DFT results

* the gas-phase ion-pair formation e⁻ + MgCpH → MgCp⁺ + H⁻ + e⁻: ωB97M-V//ωB97X-D3(BJ) (remark: not checked against measurements) E_th (thermochemical, 0 K) 8.82 eV
* SiO2/4H-SiC stack with (0001) and (000-1) interfaces, O atom (bonded to 2 Si at 1.60 to 1.64 Å with an angle of 143°; 3.0 Å from the defect's centre; 1.7 Å into the amorphous SiO2 from the interface at the C face (000-1) of 4H-SiC) at interstitial H (charge +1; at the interface at the C face (000-1) of 4H-SiC) in a stack: r2SCAN ΔSCF on HSE06 geometries (remark: atoms' shifts narrowly missed their lab check; one small model of the interface) O 1s core-level shift with respect to the mean binding energy in the interior of a-SiO2 without the defect 0.44 eV
* amorphous Y2O3, reaction Y-O + HF → Y-F + H-O of one molecule with one Y-O bond, at one 2.19 Å bond picked as typical, with the attacked Y bonded to 6 O, and the leaving O to 4 Y at angles of 107°, 110° and 133° to the bond: r2SCAN+rVV10 (remark: a learned potential made the glass; the molecule falls apart with no barrier; the attacked bond doesn't fully break) calculated supercell band gap at Γ in the product state 4.29 eV
* Ni5Al3 (space group Cmmm), nickel vacancy, site multiplicity 4, site symmetry 2mm, a < b: RPBE + dilute-defect thermodynamics (remark: the same calculation in r2SCAN missed its lab check on diffusion in compounds) effective defect formation energy E_f,eff from the local Arrhenius slope of concentration at 300 °C, stoichiometric compound 0.94 eV, apparent defect formation energy at 300 °C, 0.2 at.% excess Al 0.78 eV, apparent defect formation energy at 300 °C, 0.2 at.% excess Ni 1.09 eV
* Ru(0001)-(2×2) with 0.25 ML of O in hcp sites, Si atom (bonded to 4 Cl) of intact adsorbed SiCl4, coverage = 0.99/nm2: PBEsol ΔSCF on r2SCAN+rVV10 geometries (remark: its lab check passed, but had no case like this; at best metastable, as a reacted form is lower) binding energy E_b of the silicon 2p3/2 level with respect to the Fermi energy after calibration to one experimental line 103.09 eV
* a-InZnO (In:Zn = 1:2), In atom (bonded to 6 O; 2.98 Å from the defect) at interstitial H (charge -1; as a hydroxyl; nearest metals In at 2.6 Å, Zn at 2.7 Å, In at 2.8 Å, Zn at 2.8 Å and Zn at 2.9 Å): HSE06 on r2SCAN geometries (remark: such values missed their lab check, which had only other elements; a learned potential made the glass; metals trap two of the electrons, and in HSE06 such forms are almost never as stable as charge +1; includes a lasting rearrangement of the glass) ¹¹⁵In quadrupolar coupling constant C_Q -293 MHz
* Ga_i in a-SiCN:H ([H] = 39 at.%), q = +1, midgap Fermi level, mean over the most stable site in each supercell: DFT (r2SCAN) (remark: not checked against measurements; the glass is a bond-switching model; the glass settled further in some cells) incorporation energy with respect to bulk Ga 1.56 eV, solution energy (atomic Ga reference) -1.27 eV
* methylated amorphous SiO2 with 2.8 × 10¹⁴ Si-CH3/cm² and 1.4 × 10¹⁴ OH/cm² (SiOCH model), reaction OH* + PhCOOH → C7H5O2* + H2O (PhCOOH = benzoic acid), A = 1.45 nm², P = 10 Pa: transition-state theory on rev-vdW-DF2//r2SCAN+rVV10 (remark: this method missed its lab check on sticking probabilities; one patch of a glass that a learned potential made; the slab may have a lower form) Arrhenius activation energy of the reaction from the adsorbed state at 250 °C 1.03 eV, log10 of the first-order rate constant for reaction of the adsorbed species, in s⁻¹, at 250 °C 2.5, log10(k_rev/s⁻¹) at 250 °C 4.2, log10 of the reactive sticking probability at 250 °C -8.7
* gaseous (1,3-cyclohexadiene)(methylcyclopentadienyl)iridium (Ir(MeCp)(chd)), C atom (bonded to H, 2 C and Ir; C-C 1.44 to 1.52 Å, C-Ir 2.13 Å; one of 2 alike), single molecule in vacuum: r2SCAN+rVV10 C-H bond distance 1.09 angstrom
* ZrSi2 (space group Cmcm), (011) surface, outer planes as cut: Zr/Si2/Zr/Si at depths of 0.0/0.5/1.0/1.2 Å, axes: 3.7 × 14.8 × 3.7 Å: rev-vdW-DF2 (remark: not checked against measurements) vacuum work function 4.0 eV [expt.: ZrSi2 (Cmcm): work function = 3.95 eV]
* zirconium-doped tetragonal HfO2 (P42/nmc) at 75% cation substitution, dopants stacked in consecutive adjacent cation planes normal to the polar structure's b axis, Zr24Hf8O64 cell at its equilibrium lattice parameters: DFT (LDA) (remark: not checked against measurements) tr(ε_∞)/3 5.50
* the reaction CHOH* → CH* + OH* on Co/Si-terminated CoSi(100): harmonic transition-state theory on r2SCAN+rVV10//rev-vdW-DF2 (remark: the same calculation in rev-vdW-DF2 missed its lab check on barriers; the energy of spin polarization is rev-vdW-DF2's; the slab's lower magnetic state isn't used) log10 of the reverse rate coefficient in s⁻¹ per surface site at 300 °C, for unit coverages of the reacting species -4.1